- ordered Ta0.5Nb0.5C [Pmma]: SevenNet-l3i5 (machine-learned potential) formation energy -0.5 eV/atom